First-principles data

Within r2SCAN+rVV10, triclinic Au4S (P-1) is found to have an E_f of 0.0 eV per atom.
Ti3WN6 (Fdd2) was studied in r²SCAN, where its E_f equals -1.1 eV per atom.
Within r2SCAN+rVV10, AsTeO4Br (Pmn21) is found to have an E_f of -1.0 eV per atom.
Ti3NbAs5 (Cm) was studied in r2SCAN+rVV10, where its E_f equals -0.8 eV per atom.